First-principles data

- PtNiSi<sub>2</sub> in #26: DFT (PBE) maximum first-shell bond length around nickel 2.889 Å